Calculated properties

With r²SCAN, we obtain for CdMnOS (space group P4/nmm) (remark: not the ground state) an optical reflectivity at a wavelength of 589 nm of 14.41 %, a n at 589 nm of 2.035, an extinction coefficient at 589 nm of 0.547, a n at 193 nm of 1.515 and an extinction coefficient at 193 nm of 1.240.

Calculations on NiCoRe6 (space group P-6m2, no. 187) with MGGAC yield an optical reflectivity at a wavelength of 589 nm of 65.12 %, a n at 589 nm of 3.518, an extinction coefficient at 589 nm of 4.464, a n at 193 nm of 1.196 and an extinction coefficient at 193 nm of 2.933.

With r²SCAN, we obtain for PbW3 (space group Pm-3n, no. 223) (+0.5% (111) biaxial strain) an optical reflectivity at a wavelength of 589 nm of 55.00 %, a n at 589 nm of 4.560, an extinction coefficient at 589 nm of 3.102, a n at 193 nm of 1.874 and an extinction coefficient at 193 nm of 2.337.

Calculations on PbGe2Si5 (space group Pmm2, no. 25) with LDA yield an optical reflectivity at a wavelength of 589 nm of 47.57 %, a n at 589 nm of 4.985, an extinction coefficient at 589 nm of 1.487, a n at 193 nm of 0.696 and an extinction coefficient at 193 nm of 2.431.

Calculations on Zn3Ge (space group Immm, no. 71) with r²SCAN yield an optical reflectivity at a wavelength of 589 nm of 75.90 %, a n at 589 nm of 3.270, an extinction coefficient at 589 nm of 6.004, a n at 193 nm of 0.353 and an extinction coefficient at 193 nm of 2.082.

Calculations on diiron silicide (space group P-62m, no. 189) with PBEsol yield an optical reflectivity at a wavelength of 589 nm of 58.03 %, a n at 589 nm of 2.935 and a n at 193 nm of 2.079.

Calculations on L12 SnPd3 (space group Pm-3m, no. 221) (+3% (111) biaxial strain) with r²SCAN yield an optical reflectivity at a wavelength of 589 nm of 68.99 %, a n at 589 nm of 2.834, an extinction coefficient at 589 nm of 4.675 and an extinction coefficient at 193 nm of 1.740.

Calculations on potassium metaniobate (space group Pm-3m, no. 221) (+1% axial strain in the [001] direction) with HSE06+BSE yield an optical reflectivity at a wavelength of 589 nm of 20.40 % and a n at 589 nm of 2.648. In experiments on unstrained KNbO3 (Amm2), the refractive index is 2.3.

With SOGGA, we obtain for Hg3BeSTe3 (space group Pmm2, no. 25) an optical reflectivity at a wavelength of 589 nm of 38.60 %, a n at 589 nm of 3.478, an extinction coefficient at 589 nm of 1.615, a n at 193 nm of 1.311 and an extinction coefficient at 193 nm of 2.143.

With SCAN, we obtain for NbBi2SrO6 (space group R3, no. 146) an optical reflectivity at a wavelength of 589 nm of 16.12 %, a n at 589 nm of 2.259, an extinction coefficient at 589 nm of 0.390, a n at 193 nm of 1.885 and an extinction coefficient at 193 nm of 1.720.

With PBEsol, we obtain for L21 Co2MnGe (+1.6% (001) biaxial strain) an optical reflectivity at a wavelength of 589 nm of 58.62 %, a n at 193 nm of 2.091 and an extinction coefficient at 193 nm of 1.817.

Calculations on YbLaH2O4 (space group Pm, no. 6) with HSE06+BSE yield an optical reflectivity at a wavelength of 589 nm of 11.24 % and a n at 589 nm of 2.009.

Calculations on AuRuTi4 (space group P4/mmm, no. 123) (+3.6% axial strain along [001] at fixed cross-section) with r²SCAN yield an optical reflectivity at a wavelength of 589 nm of 59.66 %, a n at 589 nm of 3.713, an extinction coefficient at 589 nm of 3.821, a n at 193 nm of 1.138 and an extinction coefficient at 193 nm of 2.377.

Calculations on Zr2OF5 (space group Imm2, no. 44) (constrained to the Ti2OF5 lattice) with PBEsol yield an optical reflectivity at a wavelength of 589 nm of 0.982 %, a n at 589 nm of 1.205, an extinction coefficient at 589 nm of 0.077, a n at 193 nm of 1.831 and an extinction coefficient at 193 nm of 0.678.

With AM05, we obtain for antiperovskite SnSr3O (space group Pm-3m, no. 221) (-2% (001) biaxial strain) an optical reflectivity at a wavelength of 589 nm of 39.59 %, a n at 589 nm of 3.349, an extinction coefficient at 589 nm of 1.806, a n at 193 nm of 0.846 and an extinction coefficient at 193 nm of 1.328.

With PBEsol, we obtain for W2SrO6 (space group P-31m, no. 162) (constrained to the CaW2O6 lattice) an optical reflectivity at a wavelength of 589 nm of 8.248 %, a n at 589 nm of 1.806, an extinction coefficient at 589 nm of 0.010, a n at 193 nm of 1.748 and an extinction coefficient at 193 nm of 0.759.

With r2SCAN-L, we obtain for TaTi3C2Ge2 (space group Pmm2) an optical reflectivity at a wavelength of 589 nm of 48.27 %, a n at 589 nm of 3.686, an extinction coefficient at 589 nm of 2.558, a n at 193 nm of 1.420 and an extinction coefficient at 193 nm of 2.574.

Calculations on Ir6CrV (space group P4/mmm, no. 123) with PBEsol yield an optical reflectivity at a wavelength of 589 nm of 67.25 %, a n at 589 nm of 4.496, an extinction coefficient at 589 nm of 4.970, a n at 193 nm of 1.002 and an extinction coefficient at 193 nm of 2.214.

With r²SCAN, we obtain for Tl2GeClBr3 (space group Immm, no. 71) an optical reflectivity at a wavelength of 589 nm of 20.52 %, a n at 589 nm of 2.635, an extinction coefficient at 193 nm of 1.563 and a strong-absorption onset (α = 10 μm⁻¹) of 2.457 eV.

Calculations on Hf2NiFeO6 (space group R3, no. 146) with PBEsol yield an optical reflectivity at a wavelength of 589 nm of 15.46 %, a n at 589 nm of 2.296 and a n at 193 nm of 2.277.

Calculations on Sn4Ag3LiBa2 (space group P-4m2, no. 115) with r²SCAN yield an optical reflectivity at a wavelength of 589 nm of 49.34 %, a n at 589 nm of 1.502, an extinction coefficient at 589 nm of 2.366, a n at 193 nm of 0.914 and an extinction coefficient at 193 nm of 1.732.

With SCAN, we obtain for Zr3NbTi2Ge4 (space group Amm2) an optical reflectivity at a wavelength of 589 nm of 49.88 %, a n at 589 nm of 3.455, an extinction coefficient at 589 nm of 2.780, a n at 193 nm of 2.009 and an extinction coefficient at 193 nm of 2.775.

With r²SCAN, we obtain for IrMo (space group Pmma, no. 51) (constrained to the NbIr lattice) an optical reflectivity at a wavelength of 589 nm of 64.60 % and a n at 193 nm of 0.956.

With HSE06+BSE, we obtain for Ca3In2O6 (space group I4/mmm) (at 6 GPa) an optical reflectivity at a wavelength of 589 nm of 12.26 % and a n at 589 nm of 2.077.